Ge-doped antipolar o-ZrO2 (Pbca) with Ge on 3.12% of cation sites and 1.56% of O sites vacant without charge compensation, stress-free, one quasi-random Zr31GeO63 cell / r²SCAN+rVV10 / crystal volume per cation-sublattice site 33.75 Å^3